## Cd5BeS3Te3 (Cm)
mTASK results
effective mass of electrons: 0.21 m_e

## CaAgGe (P63/mmc)
DFT-PBEsol results
formation energy per atom: -0.5 eV per atom